revPBE gives ZrN (P63/mmc) (starting from the NiAs-type structure) a DOS near E_F (about ±0.4 eV) of 0.368 states/eV per atom. PET-OMat-S (machine-learned potential) gives CrCdS2 (R3m) an E_f of -0.44 eV atom⁻¹. MACE-MPA-0 (machine-learned potential) gives TiTa2C2Si (P-3m1) a lowest Γ-point phonon frequency excluding acoustic modes (imaginary reported as negative) of 40.39 1/cm. GFN1-xTB (tight binding) gives SiGe (R3m) (biaxially strained by +1% in the (11-20) plane) an atomic volume of 23.4 A^3/atom.